DFT results

Task: estimate the r2SCAN+rVV10 result for Ba₃Ca₂As₄ (space group C2/m, no. 12).
Answer: mean Bader basin volume V_Bader of Ba 29.8 Å3, mean Bader basin volume V_Bader of Ca 15.3 Å3 and mean Bader basin volume V_Bader of As 42.6 Å3

Task: estimate the DFT-r2SCAN result for ZnAl₂SiO₆ (space group C2/c, no. 15).
Answer: mean Bader basin volume V_Bader of Zn 12.3 Å3, mean Bader basin volume V_Bader of Al 3.6 Å3, mean Bader basin volume V_Bader of Si 2.8 Å3 and mean Bader basin volume V_Bader of O 19.2 Å3

Task: estimate the DFT-r2SCAN result for LiSiS₂ (space group P2/m, no. 10).
Answer: mean Bader basin volume V_Bader of Li 3.8 Å3, mean Bader basin volume V_Bader of Si 9.0 Å3 and mean Bader basin volume V_Bader of S 31.1 Å3

Task: estimate the DFT-r2SCAN result for BaCu₃Zn₂ (space group Cmcm, no. 63).
Answer: mean Bader basin volume V_Bader of Ba 26.4 Å3, mean Bader basin volume V_Bader of Cu 17.2 Å3 and mean Bader basin volume V_Bader of Zn 15.6 Å3

Q: What does DFT-r2SCAN give for La₂FeIr₃As₄ (space group P-4m2, no. 115)?
A: The mean Bader basin volume V_Bader of La is 20.6 Å3, the mean Bader basin volume V_Bader of Fe is 13.4 Å3, the mean Bader basin volume V_Bader of Ir is 21.1 Å3 and the mean Bader basin volume V_Bader of As is 17.5 Å3.

Task: estimate the DFT-r2SCAN result for Cu3Ag (space group P21/m).
Answer: mean Bader basin volume V_Bader of Cu 12.0 Å3 and mean Bader basin volume V_Bader of Ag 15.9 Å3

Q: What does r2SCAN+rVV10 give for C18H15NO6 (space group P-1)?
A: The mean Bader basin volume V_Bader of C is 8.8 Å3, the mean Bader basin volume V_Bader of H is 6.4 Å3, the mean Bader basin volume V_Bader of O is 16.1 Å3 and the mean Bader basin volume V_Bader of N is 7.0 Å3.

Q: What does r2SCAN+rVV10 give for C₂₀H₁₄Br₄N₆O₆ (space group P-1, no. 2)?
A: The mean Bader basin volume V_Bader of C is 8.9 Å3, the mean Bader basin volume V_Bader of H is 4.5 Å3, the mean Bader basin volume V_Bader of O is 18.4 Å3, the mean Bader basin volume V_Bader of N is 13.8 Å3 and the mean Bader basin volume V_Bader of Br is 31.4 Å3.

Q: What does DFT-r2SCAN give for AgNb4O9(AsO4) (space group Cmcm)?
A: The mean Bader basin volume V_Bader of Ag is 23.2 Å3, the mean Bader basin volume V_Bader of Nb is 9.3 Å3, the mean Bader basin volume V_Bader of As is 7.7 Å3 and the mean Bader basin volume V_Bader of O is 15.2 Å3.

Q: What does DFT-r2SCAN give for K₂TiMo₃O₁₂ (space group R-3m, no. 166)?
A: The mean Bader basin volume V_Bader of K is 23.8 Å3, the mean Bader basin volume V_Bader of Ti is 6.7 Å3, the mean Bader basin volume V_Bader of Mo is 8.4 Å3 and the mean Bader basin volume V_Bader of O is 15.2 Å3.

Task: estimate the DFT-r2SCAN result for Zr₅Ge₂ (space group C2/c, no. 15).
Answer: mean Bader basin volume V_Bader of Zr 19.5 Å3 and mean Bader basin volume V_Bader of Ge 25.1 Å3

Q: What does DFT-r2SCAN give for BaMgAgAl2 (space group Imm2)?
A: The mean Bader basin volume V_Bader of Ba is 27.9 Å3, the mean Bader basin volume V_Bader of Mg is 8.6 Å3, the mean Bader basin volume V_Bader of Ag is 34.0 Å3 and the mean Bader basin volume V_Bader of Al is 27.4 Å3.

Task: estimate the DFT-r2SCAN result for La₂IrPd₃As₄ (space group P-4m2, no. 115).
Answer: mean Bader basin volume V_Bader of La 21.4 Å3, mean Bader basin volume V_Bader of Ir 21.6 Å3, mean Bader basin volume V_Bader of Pd 18.4 Å3 and mean Bader basin volume V_Bader of As 18.7 Å3

Q: What does DFT-r2SCAN give for Zr₃GaO (space group Cmcm, no. 63)?
A: The mean Bader basin volume V_Bader of Zr is 16.8 Å3, the mean Bader basin volume V_Bader of Ga is 23.7 Å3 and the mean Bader basin volume V_Bader of O is 10.8 Å3.

Task: estimate the DFT-r2SCAN result for VFe₂Zn (space group Fm-3m, no. 225).
Answer: mean Bader basin volume V_Bader of V 10.9 Å3, mean Bader basin volume V_Bader of Fe 13.4 Å3 and mean Bader basin volume V_Bader of Zn 12.9 Å3

Q: What does DFT-r2SCAN give for Pb3P4O13 (space group P-1)?
A: The mean Bader basin volume V_Bader of Pb is 21.5 Å3, the mean Bader basin volume V_Bader of P is 2.8 Å3 and the mean Bader basin volume V_Bader of O is 15.5 Å3.

Task: estimate the DFT-r2SCAN result for L12 YTl₃.
Answer: mean Bader basin volume V_Bader of Y 18.0 Å3 and mean Bader basin volume V_Bader of Tl 29.3 Å3

Task: estimate the DFT-r2SCAN result for Sr₂NiSi₂ (space group C2/m, no. 12).
Answer: mean Bader basin volume V_Bader of Sr 20.6 Å3, mean Bader basin volume V_Bader of Ni 19.5 Å3 and mean Bader basin volume V_Bader of Si 28.0 Å3

Task: estimate the DFT-r2SCAN result for Fr₃IO₅ (space group Cmcm, no. 63).
Answer: mean Bader basin volume V_Bader of Fr 38.2 Å3, mean Bader basin volume V_Bader of I 10.9 Å3 and mean Bader basin volume V_Bader of O 17.1 Å3

Q: What does DFT-r2SCAN give for Ti6As2O (space group C2/m)?
A: The mean Bader basin volume V_Bader of Ti is 12.7 Å3, the mean Bader basin volume V_Bader of As is 22.5 Å3 and the mean Bader basin volume V_Bader of O is 10.2 Å3.

Q: What does r2SCAN+rVV10 give for Y2GeTe (space group R-3m)?
A: The mean Bader basin volume V_Bader of Y is 16.6 Å3, the mean Bader basin volume V_Bader of Ge is 35.8 Å3 and the mean Bader basin volume V_Bader of Te is 40.8 Å3.

Task: estimate the r2SCAN+rVV10 result for Fr₄H₂S (space group I-42d, no. 122).
Answer: mean Bader basin volume V_Bader of Fr 44.3 Å3, mean Bader basin volume V_Bader of H 21.5 Å3 and mean Bader basin volume V_Bader of S 39.3 Å3

Q: What does r2SCAN+U+rVV10 give for Li₂WBr₆ (space group R-3, no. 148)?
A: The mean Bader basin volume V_Bader of Li is 3.8 Å3, the mean Bader basin volume V_Bader of W is 14.4 Å3 and the mean Bader basin volume V_Bader of Br is 34.8 Å3.

Task: estimate the r2SCAN+U result for Cs₃SrPu₂O₉ (space group Cm, no. 8).
Answer: mean Bader basin volume V_Bader of Cs 30.0 Å3, mean Bader basin volume V_Bader of Sr 17.3 Å3, mean Bader basin volume V_Bader of Pu 13.9 Å3 and mean Bader basin volume V_Bader of O 14.8 Å3